transition-state theory on ωB97M-V//r2SCAN+rVV10 run on amorphous SiO₂ with 4.1 OH/nm², reaction [C4H9O3P]H* + Hf(OtBu)4 → [C4H9O3P]Hf(OtBu)3* + tBuOH (Hf(OtBu)4 = tetrakis(tert-butoxo)hafnium) at a full inhibitor layer of butylphosphonic acid (bound by BuPO3H2 + OH* → PC4H10O3* + H2O; 3.4 per nm²), less one molecule per cell,, 1.45 nm² surface unit cell, gas-phase pressure of 10 Pa (remark: not checked against measurements; a chelated product may be lower; an upper limit; one patch of a glass that a learned potential made; the slab has a lower form; with estimated vibrations) finished: log10 of the net rate per site in s⁻¹, ignoring competing reactions (150 °C) = 4.1, log10 of the net rate per site in s⁻¹, ignoring competing reactions (250 °C) = 4.0, log10 of the net rate per site in s⁻¹, ignoring competing reactions (350 °C) = 4.0